Within DFT (PBEsol), tetragonal Mn5C3 [I4/mcm] (on the lattice of Mn5B3) (remark: doubtful: a control may not isolate what it is meant to, or may not be quite as described) is found to have a bulk modulus of 115 GPa.

Within r2SCAN meta-GGA, CrPt5 [P4/mmm] is found to have a bulk modulus of 242 GPa.

trigonal ScSiS3 [P-31m] was studied in PET-OMAD-S+D3(BJ) (machine-learned potential), where its bulk modulus equals 39 GPa.

Within HSE06 hybrid DFT, Al3Mo2Cu [P4/mmm] is found to have a bulk modulus of 141 GPa.

monoclinic CoInRu4 [Pm] was studied in MACE-MPA-0 (machine-learned potential), where its bulk modulus equals 218 GPa.

Within MACE-MPA-0 (machine-learned potential), Mg7Sn [P-6m2] is found to have a bulk modulus of 40 GPa.

orthorhombic Sr2AuSn [Amm2] was studied in r2SCAN meta-GGA, where its bulk modulus equals 37 GPa.

trigonal RbTlZn2As2 [P-3m1] (on the lattice of RbTlZn2Sb2) was studied in DFT (PBEsol), where its bulk modulus equals 16 GPa.

Within SevenNet-0 (machine-learned potential), Ni12AlSb3 [P4/mmm] (on the lattice of Ni12AlAs3) is found to have a bulk modulus of 287 GPa.

Fe2Co3Pt2Ni [Amm2] was studied in EAM (force field) (remark: doubtful: it relaxed to a cell whose proportions differ from the given one's by over 8%), where its bulk modulus equals 225 GPa.

Within MACE-MPA-0 (machine-learned potential), BaCuAs [I41md] is found to have a bulk modulus of 45 GPa.

tetragonal Cr3HfCN3 [P4/mmm] was studied in HSE06 hybrid DFT, where its bulk modulus equals 256 GPa.

rhombohedral Ca4ZnPb2 [R-3m] (on the lattice of Ca4HgPb2) was studied in DFT (PBEsol), where its bulk modulus equals 31 GPa.

Nb4W2RuCu [R-3m] was studied in SevenNet-0 (machine-learned potential), where its bulk modulus equals 202 GPa.

Within PET-OMat-S (machine-learned potential), tetragonal Li3NbO4 [I4/mmm] is found to have a bulk modulus of 116 GPa.

Within Stillinger-Weber (force field), trigonal Cd2Hg2STe3 [P3m1] is found to have a bulk modulus of 47 GPa.

Within SevenNet-l3i5 (machine-learned potential), orthorhombic RhNi6Cu5 [Immm] is found to have a bulk modulus of 173 GPa.

Within MACE-MPA-0 (machine-learned potential), monoclinic NbMoSn2S8 [C2/m] is found to have a bulk modulus of 38 GPa.

trigonal NbVInC [P-3m1] was studied in HSE06 hybrid DFT, where its bulk modulus equals 164 GPa.

rhombohedral Cd7HgS7Se [R3m] was studied in Stillinger-Weber (force field), where its bulk modulus equals 60 GPa.

Within DFT (PBEsol), tetragonal Y2CuZn4Ga3 [P-4m2] is found to have a bulk modulus of 93 GPa.

Within EAM (force field), TaMo7 [Immm] is found to have a bulk modulus of 256 GPa.

Within DFT (PBEsol), orthorhombic Mn3Ir13 [Amm2] (remark: not the ground state) is found to have a bulk modulus of 311 GPa.

Within DFT (PBEsol), trigonal RbKPb2Bi2 [P3m1] is found to have a bulk modulus of 19 GPa.

Within SevenNet-l3i5 (machine-learned potential), orthorhombic LaAuCu2 [Amm2] is found to have a bulk modulus of 84 GPa.

BaIn2SnO6 [R-3] (on the lattice of SrIn2SnO6) was studied in r2SCAN meta-GGA, where its bulk modulus equals 128 GPa.

hexagonal FePtAl [P63/mmc] was studied in BEEF-vdW, where its bulk modulus equals 154 GPa.

tetragonal ScIrRuB2 [I-4m2] was studied in DFT (PBEsol), where its bulk modulus equals 215 GPa.

tetragonal RbLiHgTe2 [I-4m2] was studied in r2SCAN meta-GGA, where its bulk modulus equals 20 GPa.

Within r2SCAN meta-GGA, triclinic Ca2Se3 [P-1] is found to have a bulk modulus of 47 GPa.

Within HSE06 hybrid DFT, orthorhombic MnZnF4 [Pnc2] (remark: not the ground state) is found to have a bulk modulus of 91 GPa.

monoclinic Zn2Ti2SnO8 [C2/m] was studied in SevenNet-0 (machine-learned potential), where its bulk modulus equals 125 GPa.